Computed values

We ran r²SCAN ΔSCF on r²SCAN+rVV10 geometries on an F atom (bonded to N, and to Hf of the surface) of intact adsorbed NF3 on clean (001)-oriented monoclinic HfO2 surface (θ = 0.95 nm⁻²) (remark: its lab check passed, but had no case like this; the surface is metastable, as it has a lower form; at best metastable, as a reacted form is lower; less sure, as electrons probably drifted into a level that the hole pulls down) and found that its BE(F 1s) relative to E_vac of the surface prior to adsorption (single-line experimental calibration) is 693.01 eV.